rev-vdW-DF2 run on dissociation of adsorbed CH₃C(N)NCH₂O into adsorbed CH₃C(N)NCH₂ and O on Cu(111) finished: stretched C-O bond length in the TS geometry (bond breaking) = 2.02 Å, modulus of the imaginary harmonic frequency of the transition structure on a rigid slab = 334 cm^-1, Bader charge on the adsorbate in the transition state (net) = -1.49 e, ΔZPE‡ (forward) = -0.06 eV
rev-vdW-DF2 run on surface reaction HCO_ads → CH_ads + O_ads on RuAl(110), Al/Ru termination finished: stretched C-O bond length in the TS geometry (bond breaking) = 1.73 Å, modulus of the imaginary harmonic frequency of the transition structure on a rigid slab = 465 cm^-1, Bader charge on the adsorbate in the transition state (net) = -1.43 e, ΔZPE‡ (forward) = -0.05 eV
rev-vdW-DF2 run on HCHO* → CH₂* + O* on EtCp-precovered Ir(111) (1.9 EtCp/nm²), 1.61 nm² of surface per periodic cell finished: stretched C-O bond length in the TS geometry (bond breaking) = 2.21 Å, modulus of the imaginary harmonic frequency of the transition structure on a rigid slab = 331 cm^-1, Bader charge on the adsorbate in the transition state (net) = -0.82 e, ΔZPE‡ (forward) = -0.09 eV
rev-vdW-DF2 run on elementary step HCHO* → CH₂* + O* on N(CH₃)₂-covered Mo(110) with 4.5 preadsorbed N(CH₃)₂ per nm², 1.12 nm² of surface per periodic cell (remark: the layer rearranges into a higher form than its reference, and a lower one may exist) finished: stretched C-O bond length in the TS geometry (bond breaking) = 1.87 Å, modulus of the imaginary harmonic frequency of the transition structure on a rigid slab = 598 cm^-1, Bader charge on the adsorbate in the transition state (net) = -1.25 e, ΔZPE‡ (forward) = -0.10 eV